r²SCAN+rVV10 run on K2Sc2As2O (space group I4/mmm), neutral oxygen vacancy, 35-atom cell, from the pure elements finished: defect formation energy = 6.8 eV
PET-OMat-S (machine-learned potential) run on U2FeS5 (space group C2/c), arsenic atom occupying a sulfur lattice site (3-fold site), 1 in 20 finished: substitutional energy = 1.5 eV